Calculated properties

Formula & Space group & Functional & Colour CIELAB (L*) & Colour CIELAB (a*) & Colour CIELAB (b*) & Colour CIELAB (C*) \\
\hline
Sc2Ru5InSi2 & P4/mbm & r2SCAN & 74 & -2 & -3 & 3 \\